In2Ga3Al2Sb7 (space group Imm2), neutral aluminum antisite on the antimony site (AlSb) (site 5 of 7), 28-atom supercell, referenced to the pure elements by r2SCAN+D3(BJ)-ATM (remark: doubtful) -> formation energy 1.8 eV
Zr3PdNiCuAl3 (space group P-6), neutral aluminum vacancy (VAl), 27-atom supercell, referenced to the pure elements by PET-OMat-S (machine-learned potential) -> formation energy 2.6 eV
In3Ga3PSb5 (space group Pmm2), neutral gallium antisite on the antimony site (GaSb) (site 2 of 3), 24-atom supercell, referenced to the pure elements by HSE (remark: doubtful: it includes the strain energy of another functional's geometry) -> formation energy 1.7 eV
InHS (space group P-1), neutral hydrogen vacancy (VH), 24-atom supercell, referenced to the pure elements by rVV10 -> formation energy 2.2 eV
Hf4Zr3C7 (space group R3m), neutral carbon vacancy (VC) (site 1 of 7), 42-atom supercell, referenced to the pure elements by GGA-PBEsol -> formation energy 1.1 eV
Sr14CaMg (space group P4/mmm), neutral strontium vacancy (VSr) (site 5 of 5), 32-atom supercell, referenced to the pure elements by HSE (remark: doubtful: it includes the strain energy of another functional's geometry) -> formation energy 0.9 eV
Ti2MoSi2 (space group P4/mbm), neutral molybdenum vacancy (VMo), 40-atom supercell, referenced to the pure elements by PET-OMat-S (machine-learned potential) -> formation energy 2.7 eV
RuCoPbO6 (space group P312), neutral oxygen vacancy (VO), 27-atom supercell, referenced to the pure elements by WC (remark: doubtful: it includes the strain energy of another functional's geometry) -> formation energy 2.7 eV